At the r2SCAN+D3(BJ) level, CaBaGe4O10 (P1, No. 1) (remark: doubtful: it includes the strain energy of another functional's geometry) shows an E_mix (ref. CaGe2O5 and BaGe2O5, both P-1) of 13.14 meV atom⁻¹.